First-principles data

compound	space group	system	functional	remark	result
Sc5SbTe4	I4/m	neutral C interstitial, 30-atom cell	r2SCAN meta-GGA	-	largest shift of a host atom 0.569 Å
BiNbO4	P-1	Pt substituting for Bi (7-fold site), 12.5% Pt	HSE06 hybrid DFT	-	lattice constant a 5.548 Å; lattice constant b 7.698 Å; lattice constant c 7.975 Å; change in volume per atom 0.769 %
Ti₄N	#221	-	HSE06 hybrid DFT	-	Poisson's ratio (Hill average) 0.270; longitudinal speed of sound in a polycrystal 7.936 km/s; transverse speed of sound in a polycrystal 4.458 km/s; elastic Debye temperature 609.5 K
LaTaO₄	#36	gold on the tantalum site, 1 in 4	r2SCAN meta-GGA	-	substitution energy 11.99 eV
SrZn₄Si₃	#123	neutral native zinc interstitial, 32-atom cell	r2SCAN meta-GGA	-	largest shift of a host atom 0.074 Å
Ti₄Mn₃Rh	#47	rhenium on the manganese site (site 1 of 2), 1 in 12	optPBE-vdW	-	density of states within about 0.4 eV of the Fermi level 0.884 states/eV per atom; spin polarisation near the Fermi level -29.70 %; net spin moment of the cell 3.848 μB; largest spin moment on one atom 0.778 μB
NaAgGa₂S₄	#82	neutral gallium-site vacancy (site 1 of 2), 32-atom cell, from the pure elements	PBEsol+D3	doubtful: it includes the strain energy of another functional's geometry	defect formation energy 5.52 eV
FeNi₂GeO₆	#146	-	r2SCAN+rVV10	-	density of states within about 0.4 eV of the Fermi level 0.241 states/eV per atom; spin polarisation near the Fermi level 98.70 %; largest spin moment on one atom 3.985 μB
AgCd₂GaS₂Se₂	#6	germanium on the gallium site, 1 in 4	DFT (PBEsol)	-	substitution energy 0.72 eV
BaYCuSe₃	#63	chlorine on the selenium site (4-fold site), 1 in 18	r2SCAN meta-GGA	-	lattice constant a 4.174 Å; lattice constant b 14.09 Å; lattice constant c 10.59 Å; mean distance from the doped site to its 4 nearest neighbours 2.964 Å; change in volume per atom 0.053 %
ScPt3Al2	P63/mmc	-	DFT (PBEsol)	-	density of states within about 0.4 eV of the Fermi level 0.292 states/eV per atom
CuS2C2O6F6	P-1	sheet, 2 layers	DFT-LDA	doubtful	work function 6.66 eV
(100)-oriented Ta₅Co surface	#65	9.1 Å film	HSE12	-	calculated band gap 0.00 eV
NiBiF₅	#15	-	PBEsol+DMFT	not the ground state	largest lasting moment of a d shell in the paramagnet 1.927 μB; largest instantaneous moment of a d shell 1.946 μB
La₃Sb	#221	neutral nitrogen at an interstitial site, 32-atom cell	HSE06 hybrid DFT	-	density of states within about 0.4 eV of the Fermi level 0.937 states/eV per atom
Zr₅Ga₃	#193	-	DFT (PBEsol)	-	density of states within about 0.4 eV of the Fermi level 0.970 states/eV per atom
LaTi2Rh2	I4/mmm	Ba substituting for La, 1 in 5	r2SCAN meta-GGA	-	density of states within about 0.4 eV of the Fermi level 0.890 states/eV per atom
(010)-oriented La₂Fe₂Al₂C surface	#12	4.2 Å film	HSE06 hybrid DFT	-	work function 3.25 eV
NiWO4	P2/c	Ru substituting for Ni, 1 in 4	HISS	not the ground state	calculated gap between filled and empty levels 2.147 eV; net spin moment of the cell 6 μB; largest spin moment on one atom 1.784 μB
LiMnF4	P21/c	(010) surface, 7.0 Å film	HSE06 hybrid DFT	-	calculated band gap 4.25 eV
Fe₈Co₂Si	#12	-	DFT (PBEsol)	-	longitudinal speed of sound in a polycrystal 6.506 km/s; transverse speed of sound in a polycrystal 3.514 km/s; elastic Debye temperature 527.5 K
(11-20)-oriented SrCaAu₂Ga₂ surface	#164	6.8 Å film	DFT (PBEsol)	-	surface energy 1.06 J/m²
(11-20)-oriented BaCaCu₂Si₂ surface	#164	8.2 Å film	vdW-DF3-opt1	-	work function 3.52 eV
Al₃B₄N₆As	#160	phosphorus on the nitrogen site (site 1 of 6), 16.7% P	HISS	-	density of states within about 0.4 eV of the Fermi level 0.009 states/eV per atom
(110)-oriented AgCuIn₂Bi₂ surface	#22	7.2 Å film	r2SCAN+SOC	doubtful: it includes the strain energy of another functional's geometry	surface energy 0.33 J/m²
(11-20)-oriented Ta₄SnC₂As surface	#187	6.5 Å film	r2SCAN meta-GGA	-	mean distance to the nearest neighbour 2.289 Å; distance between the film's outermost nuclei 5.735 Å; shortest distance between two atoms 2.099 Å
Zr3Ti3Sn2Si	P-62m	-	DFT-LDA	-	density of states within about 0.4 eV of the Fermi level 0.678 states/eV per atom
Ca2Pd3Si	R-3m	Ge substituting for Si, 25% Ge	r2SCAN meta-GGA	-	lattice constant a 5.605 Å; lattice constant c 12.11 Å; mean distance from the doped site to its 6 nearest neighbours 2.647 Å; change in volume per atom 0.707 %
ZrTi2V2N5	R-3m	C substituting for N (next to 6 V), 1 in 20	r2SCAN meta-GGA	-	density of states within about 0.4 eV of the Fermi level 0.527 states/eV per atom
(100)-oriented LuBiO₃ surface	#62	9.1 Å film	HSE06 hybrid DFT	-	electron affinity 2.91 eV
RuRh₂Ga₃	#164	neutral ruthenium-site vacancy, 36-atom cell, from the pure elements	HSE06 hybrid DFT	doubtful: it includes the strain energy of another functional's geometry	defect formation energy 1.07 eV
CaMgSc₄O₈	#160	neutral oxygen-site vacancy (next to 4 Sc), 28-atom cell	r2SCANh	-	calculated widest gap near the Fermi level 3.029 eV; calculated gap between filled and empty levels 2.246 eV